Computed values

rhombohedral ordered Ga$_{0.5}$Al$_{1.5}$O$_{3}$ (R3, No. 146); GGA-PBE; reciprocal of the direction-averaged inverse hole effective mass 1.797 m₀